Computed values

[r2SCAN] Mn5Ga2B2(001) slab (Cmce, orthorhombic), terminated by a half-occupied layer of MnGa2, with B beneath: sphere-integrated magnetic moment of the topmost manganese atoms = 3.92 Bohr magnetons
[r2SCAN] Fe6Si(0001) slab (R-3m, rhombohedral), terminated by a half-occupied layer of Si, with Fe beneath: sphere-integrated magnetic moment of the topmost iron atoms = 2.91 Bohr magnetons
[r2SCAN] TmFe2Si2 (I4/mmm), (001) surface, ending in half a plane of Tm over Si (remark: 4f moments left out): sphere-integrated magnetic moment of the topmost iron atoms = 2.50 Bohr magnetons
[r2SCAN+U] monoclinic WO2(100) slab (P21/c, monoclinic), O-terminated, with W beneath: sphere-integrated magnetic moment of the topmost tungsten atoms = 0.79 Bohr magnetons